Simulation summary

Formula; Space group; Method; Result
Pt4Ta; I4/m; HSEsol+SOC; volume 15 Å^3/atom
TlTeS; P1; HSE06; "a-axis length 4.629 angstrom; unit-cell edge length b 6.982 angstrom; unit cell dimension c 7.002 angstrom; density ρ 6.129 g cm⁻³; avg. NN distance rNN 2.663 angstrom; average nearest-neighbor distance around Tl (CN = 2) 3.081 angstrom"